DFT results

AsNbO$_{4}$ in Pna2$_{1}$, +2.4% uniaxial deformation along [001]
functional: DFT-PBEsol
remark: doubtful
electron effective mass: 2.44 m_e

MgZnO2 in R-3m, -1% uniaxial strain along [1-100]
functional: DFT-PBE
lowest zone-center optical phonon frequency (negative if imaginary): 177.1 1/cm

GeSiSn$_{2}$ in Pmm2, +1.5% biaxial (001) strain at constant perpendicular cell length
functional: PBEsol+SOC
calculated VBM–CBM gap: 0.00 eV

18R-SZn, +1% uniaxial deformation along [0001]
functional: mBJ
direction-averaged hole mass m$_{h}$ (harmonic mean): 0.635 m_e
expt.: unstrained SZn (phase not stated): hole mass 0.58 m_e (300 K, zincblende and wurtzite not distinguished)